Compound  Space group  System  Method  Remark  Result
LaPdCu₂  R3m, rhombohedral  -  HSE06  -  density of states N(E) averaged over approximately EF ± 0.2 eV 0.379 states/eV per atom; mean Fermi speed 5.763 10⁵ m/s
GaSnSb  P-3m1  +1.5% uniaxial strain along [1-100]  LDA  -  density of states N(E) averaged over approximately EF ± 0.2 eV 0.028 states/eV per atom; energy relative to the unstrained structure 1.507 meV per atom; applied uniaxial stress (σ > 0 for tension) 1.072 GPa
BaSrPtGa  R3m, rhombohedral  pressure: 2 GPa  MS1  -  density of states N(E) averaged over approximately EF ± 0.2 eV 0.938 states/eV per atom; mean Fermi speed 3.112 10⁵ m/s
BaLaCu2Ge2  P-3m1  -  MS2  -  density of states N(E) averaged over approximately EF ± 0.2 eV 0.481 states/eV per atom
CaMg₃La₂  P4/mmm, tetragonal  lattice fixed to that of SrMg₃La₂  sX-LDA  -  density of states N(E) averaged over approximately EF ± 0.2 eV 0.878 states/eV per atom
ordered Mo₀.₅W₁.₅Ta  Amm2, orthorhombic  -  r2SCAN  -  density of states N(E) averaged over approximately EF ± 0.2 eV 0.426 states/eV per atom; Drude plasma energy ħω_p averaged over directions 7.063 eV; orientationally averaged ρλ figure of merit 8.994 10⁻¹⁶ Ω m²
NbRu₃  P6₃/mmc, hexagonal  -  HISS  -  density of states N(E) averaged over approximately EF ± 0.2 eV 0.787 states/eV per atom
YNiNS  R-3m  -  LDA  -  density of states N(E) averaged over approximately EF ± 0.2 eV 0.570 states/eV per atom
SnGe7  I-42m  -  LDA  -  density of states N(E) averaged over approximately EF ± 0.2 eV 0.016 states/eV per atom
NbVInC  P-3m1, trigonal  -  r2SCAN  -  density of states N(E) averaged over approximately EF ± 0.2 eV 0.604 states/eV per atom
MgRh2O6  P-31m  -  WC  -  density of states N(E) averaged over approximately EF ± 0.2 eV 0.881 states/eV per atom
TiTa₂VC₂  Pm, monoclinic  -  r2SCAN  -  density of states N(E) averaged over approximately EF ± 0.2 eV 0.366 states/eV per atom; Drude plasma energy ħω_p averaged over directions 3.335 eV; orientationally averaged ρλ figure of merit 18.22 10⁻¹⁶ Ω m²
NiCu₂Sn  Amm2, orthorhombic  lattice fixed to that of AgCu₂Sn  PBEsol  -  density of states N(E) averaged over approximately EF ± 0.2 eV 0.547 states/eV per atom
Cu3Au-type PtCu₃  -  uniaxial [110] strain of +3%, laterally clamped  PBEsol  -  density of states N(E) averaged over approximately EF ± 0.2 eV 0.486 states/eV per atom; mean Fermi speed 5.511 10⁵ m/s; energy relative to the unstrained structure 9.640 meV per atom; applied uniaxial stress (σ > 0 for tension) 7.985 GPa
BaCuAs  P-6m2  on the lattice of BaCuP  vdW-DF2  -  density of states N(E) averaged over approximately EF ± 0.2 eV 0.194 states/eV per atom; mean Fermi speed 1.555 10⁵ m/s
NbRuIrCo  Pmmm, orthorhombic  -  r2SCAN  -  density of states N(E) averaged over approximately EF ± 0.2 eV 0.788 states/eV per atom; mean Fermi speed 4.219 10⁵ m/s
MoP2  C2/m  +3% biaxial strain in the (001) plane, other dimensions held  WC  -  density of states N(E) averaged over approximately EF ± 0.2 eV 0.299 states/eV per atom; energy relative to the unstrained structure 33.42 meV per atom; direction-averaged in-plane stress σip (positive for tension) 11.15 GPa
ordered Sn₀.₅Ge₀.₅  P-6m2, hexagonal  uniaxial strain ε = +1.5% along [0001]  HSE06  -  density of states N(E) averaged over approximately EF ± 0.2 eV 0.011 states/eV per atom
SrMgRh₂N₂  P4/mmm, tetragonal  -  r2SCAN  -  density of states N(E) averaged over approximately EF ± 0.2 eV 0.427 states/eV per atom
Mn₂Mo  I4/mmm, tetragonal  -  PBEsol  -  density of states N(E) averaged over approximately EF ± 0.2 eV 1.848 states/eV per atom; mean Fermi speed 2.166 10⁵ m/s; spin polarisation in the vicinity of the Fermi level 67.28 %; maximum spin magnetic moment on a single atom 1.301 μ_B
IrPt₂Zn  P4/mmm, tetragonal  -  SCAN  -  density of states N(E) averaged over approximately EF ± 0.2 eV 0.661 states/eV per atom; mean Fermi speed 5.021 10⁵ m/s
Zr₂WV₃  R-3m, rhombohedral  -  LDA  -  density of states N(E) averaged over approximately EF ± 0.2 eV 1.500 states/eV per atom
CaLaNi  I4mm, tetragonal  -  BLYP  -  density of states N(E) averaged over approximately EF ± 0.2 eV 1.162 states/eV per atom
ReIn  P6/mmm, hexagonal  -  HISS  -  density of states N(E) averaged over approximately EF ± 0.2 eV 0.269 states/eV per atom; Voigt–Reuss–Hill shear modulus 89.02 GPa; E_VRH 229.4 GPa; elastic stiffness c11 380.7 GPa; elastic stiffness c12 165.5 GPa; elastic stiffness c13 59.88 GPa
ZrVSe₂Te₂  P3m1, trigonal  -  vdW-DF2  -  density of states N(E) averaged over approximately EF ± 0.2 eV 0.606 states/eV per atom; spin polarisation in the vicinity of the Fermi level 72.26 %; maximum spin magnetic moment on a single atom 1.450 μ_B
Ag5In  C2/m  -  WC  -  density of states N(E) averaged over approximately EF ± 0.2 eV 0.300 states/eV per atom
Sr₃AlO  Pm-3m, cubic  -  vdW-DF3-opt2  -  density of states N(E) averaged over approximately EF ± 0.2 eV 1.020 states/eV per atom
YFe₂GeSi  I4mm, tetragonal  -  mBEEF  doubtful: it relaxed to a cell whose proportions differ from the given one's by over 8%  density of states N(E) averaged over approximately EF ± 0.2 eV 0.307 states/eV per atom; spin polarisation in the vicinity of the Fermi level 7.16 %; maximum spin magnetic moment on a single atom 2.617 μ_B
Sc5Pd  C2/m  -  HSE06  -  density of states N(E) averaged over approximately EF ± 0.2 eV 0.937 states/eV per atom
Pd5Li  Cmmm  -  LDA  -  density of states N(E) averaged over approximately EF ± 0.2 eV 1.182 states/eV per atom
InCdSb  P6₃mc, hexagonal  -  OFR2  doubtful  density of states N(E) averaged over approximately EF ± 0.2 eV 0.506 states/eV per atom
NbPd₄  I4/m, tetragonal  -  LDA  -  density of states N(E) averaged over approximately EF ± 0.2 eV 0.800 states/eV per atom